| formula | symmetry | system | functional | remark | result |
|---|---|---|---|---|---|
| Ni2AlP(010) | P2_1/c | 10.9 Å film | r2SCAN+rVV10 | - | density of states within about 0.2 eV of the Fermi level 0.403 states/eV per atom |
| AgF2(010) | Pbcn | 5.3 Å film | PBEsol | - | surface energy 0.7 J/m² |
| HgZn2Te3(010) | Imm2 | 6.6 Å film | HSE06 | - | surface energy 0.3 J/m² |
| WN2 | Fd-3m | Nb substituting for W, 1 in 8 | PET-OMat-S (machine-learned potential) | - | substitution energy 0.2 eV |
| NiCuAl(010) | Cmcm | 17.6 Å film | LDA | doubtful: it includes the strain energy of another functional's geometry | surface energy 2.2 J/m² |
| GeBiTe3 | P-31m | - | PET-MAD-S 1.6+D3(BJ) (machine-learned potential) | without LO-TO splitting | highest zone-center phonon frequency 280 cm⁻¹ |
| Ga3Al5N4P4 | Pm | substitutional Ge on the Ga site (next to 3 N and 1 P), 1 in 6 | optB88-vdW | - | substitution energy 1.1 eV |
| CaLaCo4Ge4 | P4/mmm | substitutional Sr on the La site, 1 in 4 | HSE06 | - | substitution energy 1.0 eV |
| ordered Zr0.8Ti0.2C | C2/m | substitutional Hf on the Zr site (site 1 of 2), 1 in 12 | r²SCAN | - | density of states within about 0.4 eV of the Fermi level 0.143 states/eV per atom |
| ScAsSe(001) | Pnma | 4.5 Å film | r²SCAN | - | ionization potential 5.6 eV |
| Na5NpO6 | C2/m | neutral Np antisite on the Na site (site 2 of 3), 36-atom cell | PBEsol | - | net spin moment of the cell 6 μB |
| YbPb(101) | P4/mmm | 8.3 Å film | PBEsol | - | surface energy 0.7 J/m² |